Simulation summary

According to r²SCAN on HSE06 geometries, Au(Si) in silicon (charge +1, spin 1, about Cs symmetry, nucleus: Si with 4 Si at 2.34 to 2.37 Å, 3.92 Å from the atom with the most spin) (remark: the ground state is unsure; the isotropic part lacks core polarization) has a ²⁹Si isotropic hyperfine coupling constant of -7.01 MHz and a ²⁹Si anisotropic HFCC A_aniso (A∥ = A_iso + 2A_aniso) of -1.96 MHz. At the PBEsol on HSE06 geometries level, Ga(Si) in beta-silicon nitride (charge 0, spin 1/2, about Cs symmetry, nucleus: Si with 4 N at 1.72 to 1.74 Å, 4.22 Å from the atom with the most spin, mean of 2 alike) (remark: the isotropic part lacks core polarization) shows a ²⁹Si isotropic hyperfine coupling constant of 1.74 MHz and a ²⁹Si anisotropic HFCC A_aniso (A∥ = A_iso + 2A_aniso) of -0.11 MHz. At the HSE06 level, a nearest-neighbor B(C)–N(C) pair in 4H-silicon carbide (4H polytype, charge +1, spin 1/2, on the hexagonal site of C and the quasi-cubic site of C, about C1 symmetry, nucleus: Si with 2 C at 1.87 Å, 1 N at 1.91 Å and 1 B at 1.92 Å, 1.92 Å from the atom with the most spin) (remark: the isotropic part lacks core polarization) shows a ²⁹Si isotropic hyperfine coupling constant of 20.8 MHz and a ²⁹Si anisotropic HFCC A_aniso (A∥ = A_iso + 2A_aniso) of -0.80 MHz. At the DD-PBE0 on HSE06 geometries level, C on Si's site next to C on Si's site in alpha-quartz SiO2 in P3221 (charge +1, spin 1/2, about C1 symmetry, nucleus: Si with 4 O at 1.61 Å, 3.53 Å from the atom with the most spin) (remark: the isotropic part lacks core polarization) shows a ²⁹Si isotropic hyperfine coupling constant of 1.18 MHz and a ²⁹Si anisotropic HFCC A_aniso (A∥ = A_iso + 2A_aniso) of -0.40 MHz.